Simulation summary

Formula; Symmetry; Case; Method; Result
B-Nb2O5; -; F in an interstitial position (F_i); HSE; distance from the F atom to its nearest neighbour, Nb (charge -1) 2.06 Å
α-NbO2; I41/a; F on O's site, on the 16f site with 3 Nb neighbours at a mean 2.08 Å; r²SCAN; "distance from the F atom to its nearest neighbour, Nb (charge +1) 2.11 Å; displacement of the F atom from the lattice site (charge +1) 0.05 Å"